Calculated properties

Calculations on HfTi2SnC4 in P3m1 with RPA@r²SCAN yield a heat of formation of -0.04 eV atom⁻¹.
With PBEsol+DMFT, we obtain for VTaCO in P-6m2 a maximum dynamically screened moment of a d shell in the paramagnetic state of 0.365 Bohr magnetons, a max. instantaneous d moment of 1.817 Bohr magnetons and a ratio of the quasiparticle effective mass to the band mass of 1.308.
Calculations on Ag2CdSnS4 in I-42m with MS0 yield a calculated lowest direct band-gap energy E_dir of 0.550 eV.
Calculations on W2Ag in Fmmm with DFT-r2SCAN yield a calculated band-gap energy of 0.00 eV.
With PBEsol on HSE06 bands + spin-orbit coupling, we obtain for TiAuIn in F-43m (+3% biaxial strain in the (001) plane) a 300 K electron mobility averaged over x, y and z of 222.8 cm²/(V s), an average electron mobility μ_e parallel to the strain plane at room temperature of 286.2 cm²/(V s), a μ_e at room temperature (⊥ strained plane) of 95.78 cm²/(V s), a directionally averaged hole mobility at room temperature of 59.79 cm²/(V s), a ⟨μ_h⟩ in the strained plane (300 K) of 53.69 cm²/(V s) and a hole mobility μ_⊥ at room temperature (perpendicular to the strain plane) of 71.98 cm²/(V s).
Calculations on Al3B2As5 in R3m (+1.2% biaxial strain in the (10-10) plane) with r²SCANh yield a calculated band-gap energy of 1.22 eV.
Calculations on BaGa2As2 in R-3m with r²SCAN+D4 (remark: doubtful: it includes the strain energy of another functional's geometry) yield a heat of formation of -0.75 eV atom⁻¹.
Calculations on Hf2TaN3 in Immm with rev-vdW-DF2 (remark: doubtful: it includes the strain energy of another functional's geometry) yield a heat of formation of -1.67 eV atom⁻¹.